First-principles data

With DFT (PBEsol), we obtain for the vacancy–F complex (VO–FO) in ZnO (in the lowest-lying minimum on its diffusion path) (remark: a rival form or path lies close; not checked against measurements) a V_rel (q = +1, E_F = VBM) of -4.3 Å^3 and a V_rel (q = +1, E_F = CBM) of -2.7 Å^3.
With r2SCAN meta-GGA, we obtain for the C–B complex (Cᵢ–B_{Si}) in Si (charge-state-specific ground-state geometry) a relaxation volume ΔV_rel of the 0 charge state of -2.1 Å^3, a (dE_f/dε_∥)_min over orientations, (001) biaxial strain, tension positive, q = 0 of -58 meV/%, a maximum dE_f/dε over defect orientations for biaxial tensile strain in the (001) plane, charge state 0 of 165 meV/%, a dE_f/dε for uniaxial stress ∥ [110] (ε > 0 in tension, q = 0, min. over orientations) of -27 meV/% and a highest slope of formation energy vs. tensile strain among defect orientations, uniaxial stress along [110], charge 0 of 102 meV/%.
With r2SCAN meta-GGA, we obtain for the N–As complex (NC–AsC) in C (No. 227) (charge-state-specific ground-state geometry) (remark: the pair may not be bound) a V_rel (q = +2, E_F = VBM) of 11.1 Å^3, a V_rel (q = +2, E_F = CBM) of 12.7 Å^3, a dE_f/dε_∥ ((001) biaxial strain, tension positive, charge state +2, E_F = E_VBM) of -556 meV/%, a strain derivative of the defect formation energy for uniaxial stress along [110] (tensile strain positive), charge state +2, E_F at the VBM, minimum over defect orientations of -285 meV/% and a max ∂E_form/∂ε for [110] uniaxial stress, tension positive, maximum taken over orientations, charge state q = +2, ε_F = VBM of -263 meV/%.
With r2SCAN (VASP), we obtain for Ti on Si's site at the stacking fault (4,1) on (0001) in SiC (No. 186) (4H polytype, Zhdanov notation read towards the Si face, charge state 0) a relaxation volume at a bulk-like site far from the fault plane of 5.4 Å^3.
With r2SCAN meta-GGA, we obtain for substitutional Te (TeNb) in Nb (No. 229) a relaxation volume in a 216-site supercell of 2.7 Å^3, a minimum interatomic distance between the defect atom and Nb of 2.93 Å and a QTAIM charge of the Te defect atom of -1.10 e.
Calculations on the vacancy–vacancy complex (VO–VO) in cubic Sc₂O₃ (No. 206) (charge-state-specific ground-state geometry) with DD-r2SCAN (remark: not checked against measurements) yield a relaxation volume ΔV_rel of the 0 charge state of 0.0 Å^3, a (dE_f/dε_∥)_min over orientations, (001) biaxial strain, tension positive, q = 0 of -8 meV/%, a maximum dE_f/dε over defect orientations for biaxial tensile strain in the (001) plane, charge state 0 of 13 meV/%, a dE_f/dε for uniaxial stress ∥ [110] (ε > 0 in tension, q = 0, min. over orientations) of -19 meV/% and a highest slope of formation energy vs. tensile strain among defect orientations, uniaxial stress along [110], charge 0 of 13 meV/%.
With HSE06 hybrid DFT, we obtain for the H–vacancy complex (Hᵢ–V_{Ga}) in GaP (charge-state-specific ground-state geometry) (remark: not checked against measurements) a relaxation volume ΔV_rel of the 0 charge state of -2.5 Å^3, a strain derivative of the formation energy in charge state 0 under tensile biaxial strain in the (001) plane of 16 meV/%, a dE_f/dε for uniaxial stress ∥ [110] (ε > 0 in tension, q = 0, min. over orientations) of -9 meV/% and a highest slope of formation energy vs. tensile strain among defect orientations, uniaxial stress along [110], charge 0 of 24 meV/%.
Calculations on the vacancy–W complex (VZn–WIn) in InGaZnO₄ (No. 10) (cation-ordered cell, minimum-energy defect configuration for every charge state) with DD-r2SCAN (remark: not checked against measurements) yield a V_rel (q = +1, E_F = VBM) of -3.2 Å^3, a V_rel (q = +1, E_F = CBM) of 0.5 Å^3, a dE_f/dε_∥ ((001) biaxial strain, tension positive, charge state +1, E_F = E_VBM) of 95 meV/% and a strain coefficient of the formation energy for uniaxial stress along [100], tension positive, charge state q = +1, E_F = VBM of -16 meV/%.